Simulation summary

* NH3-promoted aqueous-phase hydrolysis of the Mo-O linkage in the MoO2(OH)-OMoO2OH cluster representing MoO3, 3 further explicit waters, etchant at 1 mol/L, hydrolysis: ωB97M-V/SMD//B3LYP-D4 (remark: this method missed its lab check; the change with temperature is unreliable; the metal has fewer neighbors than in many solids, so may react far more easily than its film; the metal may hold too few waters; ωB97M-V's barriers on metals are below measured ones; forms with a further bridge, which can be much lower, were left out) maximum Gibbs energy rise from the reactants or any minimum to a later transition state at 80 °C 31.8 kJ mol⁻¹, log10 of the per-bond transition state theory rate in s⁻¹ at 80 °C in 1 M etchant 8.2
* aqueous-phase reaction of H2O with GeH2(OH)-GeH3 (Ge cluster model) that breaks the Ge-Ge bond, 3 further explicit waters, in pure water, direct path with no adduct: ωB97M-V/SMD//B3LYP-D4 (remark: this method missed its lab check; the change with temperature is unreliable; ωB97M-V's barriers for Ge and SiGe are far above those from measured etch rates) maximum Gibbs energy rise from the reactants or any minimum to a later transition state at 80 °C 155.0 kJ mol⁻¹, log10 of the per-bond transition state theory rate in s⁻¹ at 80 °C in pure H2O -10.1, maximum Gibbs energy rise from the reactants or any minimum to a later transition state at 160 °C 167.4 kJ mol⁻¹, log10 of the per-bond transition state theory rate in s⁻¹ at 160 °C in pure H2O -7.2
* Sn-O bond breaking (Sn-oxo resist model cluster: Sn(CH3)(OH)2-OSn(OH)2CH3, reagent: HCl, solvent: water), 3 further explicit waters, etchant at 1 mol/L, its parts already together, a path on which the metal first binds the new group: ωB97M-V/SMD//B3LYP-D4 (remark: this method missed its lab check; the change with temperature is unreliable; the metal has fewer neighbors than in many solids, so may react far more easily than its film; the metal may hold too few waters; ωB97M-V's barriers on metals are below measured ones; forms with a further bridge, which can be much lower, were left out) maximum Gibbs energy rise from the reactants or any minimum to a later transition state at 80 °C 32.9 kJ mol⁻¹, log10(k_Eyring/s⁻¹) per bond at 80 °C with 1 mol/L pre-associated etchant 8.0
* SiH(SiH3)2-Cl + H2O (aqueous Si-Cl cleavage assisted by HF, cluster model of halogen-etched Si), 3 further explicit waters, etchant at 1 mol/L, associative path: ωB97M-V/SMD//B3LYP-D4 (remark: this method missed its lab check; the change with temperature is unreliable; rough, as its top isn't a saddle) maximum Gibbs energy rise from the reactants or any minimum to a later transition state at 80 °C 44.4 kJ mol⁻¹, log10 of the per-bond transition state theory rate in s⁻¹ at 80 °C in 1 M etchant 6.3
* In–P bond oxidation in In(OH)2(H2O)-PH2 (InP cluster model) by aqueous H2O2, 3 further explicit waters, etchant at 1 mol/L, multistep oxidation: ωB97M-V/SMD//B3LYP-D4 (remark: this method missed its lab check; the change with temperature is unreliable; probably too high, as this functional overestimates saddles with a long O-O bond; the metal has fewer neighbors than in many solids, so may react far more easily than its film; the metal may hold too few waters; ωB97M-V's barriers on metals are below measured ones) maximum Gibbs energy rise from the reactants or any minimum to a later transition state at 80 °C 125.8 kJ mol⁻¹, log10 of the per-bond transition state theory rate in s⁻¹ at 80 °C in 1 M etchant -5.7
* HF2⁻ attack on a Si(OH)3-N(CH3)2 cluster representing SiCN with Si–N bond rupture in aqueous medium, 3 further explicit waters, etchant at 1 mol/L, associative path: ωB97M-V/SMD//B3LYP-D4 (remark: this method missed its lab check; the change with temperature is unreliable; ωB97M-V's Si-N barriers are far below those from measured etch rates) maximum Gibbs energy rise from the reactants or any minimum to a later transition state at 80 °C 26.6 kJ mol⁻¹, log10 of the per-bond transition state theory rate in s⁻¹ at 80 °C in 1 M etchant 8.9
* NH4⁺-assisted cleavage by F⁻ of the Si–O bond in a Si(OSiH3)F2-OSiH3 cluster representing SiO2 in water, 3 further explicit waters, etchant at 1 mol/L, its parts already together, associative path: ωB97M-V/SMD//B3LYP-D4 (remark: this method missed its lab check; the change with temperature is unreliable) maximum Gibbs energy rise from the reactants or any minimum to a later transition state at 80 °C 56.3 kJ mol⁻¹, log10(k_Eyring/s⁻¹) per bond at 80 °C with 1 mol/L pre-associated etchant 4.5
* the aqueous cleavage of the Ti-O bond of Ti(OH)3-OTi(OH)3 (a cluster model of TiO2) by H3PO4, 3 further explicit waters, etchant at 1 mol/L, a path on which the metal first binds the new group: ωB97M-V/SMD//B3LYP-D4 (remark: this method missed its lab check; the change with temperature is unreliable; rough, as its top isn't a saddle; B3LYP-D4 and ωB97M-V disagree, so the saddle may be misplaced; the metal has fewer neighbors than in many solids, so may react far more easily than its film; the metal may hold too few waters; ωB97M-V's barriers on metals are below measured ones; forms with a further bridge, which can be much lower, were left out) maximum Gibbs energy rise from the reactants or any minimum to a later transition state at 80 °C 50.9 kJ mol⁻¹, log10 of the per-bond transition state theory rate in s⁻¹ at 80 °C in 1 M etchant 5.3, maximum Gibbs energy rise from the reactants or any minimum to a later transition state at 160 °C 50.4 kJ mol⁻¹, log10 of the per-bond transition state theory rate in s⁻¹ at 160 °C in 1 M etchant 6.9
* aqueous cleavage of the Si-F bond of Si(OSiH3)3-F (a cluster model of fluorinated SiO2) by OH⁻, 3 further explicit waters, etchant at 1 mol/L, associative path: ωB97M-V/SMD//B3LYP-D4 (remark: this method missed its lab check; the change with temperature is unreliable; rough, as its top isn't a saddle) maximum Gibbs energy rise from the reactants or any minimum to a later transition state at 80 °C 54.2 kJ mol⁻¹, log10 of the per-bond transition state theory rate in s⁻¹ at 80 °C in 1 M etchant 4.8
* the aqueous cleavage of the Si-O bond of Si(OSiH3)2(CH3)-OSiH3 (a cluster model of a low-k organosilicate) by acetic acid, 3 further explicit waters, etchant at 1 mol/L, direct path with no adduct: ωB97M-V/SMD//B3LYP-D4 (remark: this method missed its lab check; the change with temperature is unreliable) maximum Gibbs energy rise from the reactants or any minimum to a later transition state at 80 °C 106.9 kJ mol⁻¹, log10 of the per-bond transition state theory rate in s⁻¹ at 80 °C in 1 M etchant -3.0
* aqueous cleavage of the Sn-O bond of Sn(OH)3-OIn(OH)2(H2O) (a cluster model of an oxide of In, Ga, Zn or Sn, such as IGZO or ITO) by HCl, 3 further explicit waters, etchant at 1 mol/L, its parts already together, a path on which the metal first binds the new group: ωB97M-V/SMD//B3LYP-D4 (remark: this method missed its lab check; the change with temperature is unreliable; the metal has fewer neighbors than in many solids, so may react far more easily than its film; the metal may hold too few waters; ωB97M-V's barriers on metals are below measured ones; forms with a further bridge, which can be much lower, were left out) maximum Gibbs energy rise from the reactants or any minimum to a later transition state at 80 °C 64.8 kJ mol⁻¹, log10(k_Eyring/s⁻¹) per bond at 80 °C with 1 mol/L pre-associated etchant 3.3
* wet-etch step in which H3PO4 in water breaks the Si-N bond of the SiCN cluster model Si(CH3)(OH)2-NHSiH3, 3 further explicit waters, etchant at 1 mol/L, associative path: ωB97M-V/SMD//B3LYP-D4 (remark: this method missed its lab check; the change with temperature is unreliable; ωB97M-V's Si-N barriers are far below those from measured etch rates) maximum Gibbs energy rise from the reactants or any minimum to a later transition state at 80 °C 56.1 kJ mol⁻¹, log10 of the per-bond transition state theory rate in s⁻¹ at 80 °C in 1 M etchant 4.6, maximum Gibbs energy rise from the reactants or any minimum to a later transition state at 160 °C 74.2 kJ mol⁻¹, log10 of the per-bond transition state theory rate in s⁻¹ at 160 °C in 1 M etchant 4.0
* Si-Si bond cleavage by aqueous OH⁻ in the Si(OSiH3)2(SiH3)-SiH3 cluster model of silicon beneath its native oxide, 3 further explicit waters, etchant at 1 mol/L, associative path: ωB97M-V/SMD//B3LYP-D4 (remark: this method missed its lab check; the change with temperature is unreliable; rough, as its top isn't a saddle) maximum Gibbs energy rise from the reactants or any minimum to a later transition state at 80 °C 46.3 kJ mol⁻¹, log10 of the per-bond transition state theory rate in s⁻¹ at 80 °C in 1 M etchant 6.0
* low-k OSG hydrolysis in water with H2SO4 assisting (cluster Si(CH3)3-OSiH3, Si-O bond broken), 3 further explicit waters, etchant at 1 mol/L, its parts already together, associative path: ωB97M-V/SMD//B3LYP-D4 (remark: this method missed its lab check; the change with temperature is unreliable) maximum Gibbs energy rise from the reactants or any minimum to a later transition state at 80 °C 96.8 kJ mol⁻¹, log10(k_Eyring/s⁻¹) per bond at 80 °C with 1 mol/L pre-associated etchant -1.5, maximum Gibbs energy rise from the reactants or any minimum to a later transition state at 160 °C 110.7 kJ mol⁻¹, log10(k_Eyring/s⁻¹) per bond at 160 °C with 1 mol/L pre-associated etchant -0.4
* HF-mediated hydrolytic cleavage of the Si–Si bond of the silicon model cluster Si(OH)3-SiH3 in water, 3 further explicit waters, etchant at 1 mol/L, associative path: ωB97M-V/SMD//B3LYP-D4 (remark: this method missed its lab check; the change with temperature is unreliable) maximum Gibbs energy rise from the reactants or any minimum to a later transition state at 80 °C 116.6 kJ mol⁻¹, log10 of the per-bond transition state theory rate in s⁻¹ at 80 °C in 1 M etchant -4.4
* aqueous-phase silicon–oxygen bond scission by HF in silicon oxynitride modeled as the Si(OSiH3)2(NH2)-OSiH3 cluster, 3 further explicit waters, etchant at 1 mol/L, associative path: ωB97M-V/SMD//B3LYP-D4 (remark: this method missed its lab check; the change with temperature is unreliable; probably overstates the barrier, as another protonated group would leave first) maximum Gibbs energy rise from the reactants or any minimum to a later transition state at 80 °C 49.2 kJ mol⁻¹, log10 of the per-bond transition state theory rate in s⁻¹ at 80 °C in 1 M etchant 5.6
* aqueous cleavage of the Si-O bond of Si-OH at a corner of the cage Si4O6, whose other corners bear H (a cluster model of SiO2) by H3PO4, 3 further explicit waters, etchant at 1 mol/L, associative path: ωB97M-V/SMD//B3LYP-D4 (remark: this method missed its lab check; the change with temperature is unreliable) maximum Gibbs energy rise from the reactants or any minimum to a later transition state at 80 °C 64.4 kJ mol⁻¹, log10 of the per-bond transition state theory rate in s⁻¹ at 80 °C in 1 M etchant 3.3, maximum Gibbs energy rise from the reactants or any minimum to a later transition state at 160 °C 81.5 kJ mol⁻¹, log10 of the per-bond transition state theory rate in s⁻¹ at 160 °C in 1 M etchant 3.1
* Mo–O bond cleavage in MoO2(OH)-OMoO2OH (MoO3 cluster model) by acetic acid in aqueous solution, 3 further explicit waters, etchant at 1 mol/L, a path on which the metal first binds the new group: ωB97M-V/SMD//B3LYP-D4 (remark: this method missed its lab check; the change with temperature is unreliable; rough, as its top isn't a saddle; B3LYP-D4 and ωB97M-V disagree, so the saddle may be misplaced; the metal has fewer neighbors than in many solids, so may react far more easily than its film; the metal may hold too few waters; ωB97M-V's barriers on metals are below measured ones; forms with a further bridge, which can be much lower, were left out) maximum Gibbs energy rise from the reactants or any minimum to a later transition state at 80 °C 69.1 kJ mol⁻¹, log10 of the per-bond transition state theory rate in s⁻¹ at 80 °C in 1 M etchant 2.6
* wet-etch step in which HF in water breaks the Al-Sb bond of the AlSb cluster model Al(OH)2(H2O)-SbH2, 3 further explicit waters, etchant at 1 mol/L, a path on which the metal first binds the new group: ωB97M-V/SMD//B3LYP-D4 (remark: this method missed its lab check; the change with temperature is unreliable; the metal has fewer neighbors than in many solids, so may react far more easily than its film; the metal may hold too few waters; ωB97M-V's barriers on metals are below measured ones) maximum Gibbs energy rise from the reactants or any minimum to a later transition state at 80 °C 31.9 kJ mol⁻¹, log10 of the per-bond transition state theory rate in s⁻¹ at 80 °C in 1 M etchant 8.2
* the aqueous cleavage of the Zn-O bond of Zn(OH)(H2O)2-OSn(OH)3 (a cluster model of an oxide of In, Ga, Zn or Sn, such as IGZO or ITO) by HCl, 3 further explicit waters, etchant at 1 mol/L, its parts already together, a path on which the metal first binds the new group: ωB97M-V/SMD//B3LYP-D4 (remark: this method missed its lab check; the change with temperature is unreliable; the metal has fewer neighbors than in many solids, so may react far more easily than its film; the metal may hold too few waters; ωB97M-V's barriers on metals are below measured ones; forms with a further bridge, which can be much lower, were left out) maximum Gibbs energy rise from the reactants or any minimum to a later transition state at 80 °C 22.0 kJ mol⁻¹, log10(k_Eyring/s⁻¹) per bond at 80 °C with 1 mol/L pre-associated etchant 9.6
* aqueous cleavage of the In-N bond of [In(OH)3-NH2]⁻ (a cluster model of InN in an alkali) by F⁻, 3 further explicit waters, etchant at 1 mol/L, a path on which the metal first binds the new group: ωB97M-V/SMD//B3LYP-D4 (remark: this method missed its lab check; the change with temperature is unreliable; continuum solvation is poor at so high a charge; the metal has fewer neighbors than in many solids, so may react far more easily than its film; the metal may hold too few waters; ωB97M-V's barriers on metals are below measured ones) maximum Gibbs energy rise from the reactants or any minimum to a later transition state at 80 °C 27.0 kJ mol⁻¹, log10 of the per-bond transition state theory rate in s⁻¹ at 80 °C in 1 M etchant 8.9
* aqueous-phase scission of the Si-C linkage by F⁻ in the Si(OSiH3)3-CH3 cluster representing a low-κ organosilicate dielectric, 3 further explicit waters, etchant at 1 mol/L, associative path: ωB97M-V/SMD//B3LYP-D4 (remark: this method missed its lab check; the change with temperature is unreliable; B3LYP-D4 and ωB97M-V disagree, so the saddle may be misplaced) maximum Gibbs energy rise from the reactants or any minimum to a later transition state at 80 °C 201.6 kJ mol⁻¹, log10 of the per-bond transition state theory rate in s⁻¹ at 80 °C in 1 M etchant -16.9
* the aqueous cleavage of the Si-O bond of Si(OSiH3)2(NH2)-OSiH3 (a cluster model of silicon oxynitride) by HF2⁻, 3 further explicit waters, etchant at 1 mol/L, associative path: ωB97M-V/SMD//B3LYP-D4 (remark: this method missed its lab check; the change with temperature is unreliable; probably overstates the barrier, as another protonated group would leave first) maximum Gibbs energy rise from the reactants or any minimum to a later transition state at 80 °C 74.9 kJ mol⁻¹, log10 of the per-bond transition state theory rate in s⁻¹ at 80 °C in 1 M etchant 1.8
* aqueous cleavage of the Sn-O bond of Sn(CH3)(OH)2-OSn(OH)2CH3 (a cluster model of a tin-oxo resist) by water, 3 further explicit waters, in pure water, hydrolysis: ωB97M-V/SMD//B3LYP-D4 (remark: this method missed its lab check; the change with temperature is unreliable; the metal has fewer neighbors than in many solids, so may react far more easily than its film; the metal may hold too few waters; ωB97M-V's barriers on metals are below measured ones; forms with a further bridge, which can be much lower, were left out) maximum Gibbs energy rise from the reactants or any minimum to a later transition state at 80 °C 30.0 kJ mol⁻¹, log10 of the per-bond transition state theory rate in s⁻¹ at 80 °C in pure H2O 8.4, maximum Gibbs energy rise from the reactants or any minimum to a later transition state at 160 °C 44.8 kJ mol⁻¹, log10 of the per-bond transition state theory rate in s⁻¹ at 160 °C in pure H2O 7.6